Computed values

## In6PAs5 [C222]
DFT (LDA) results
mean atomic volume: 27.0 Å3/atom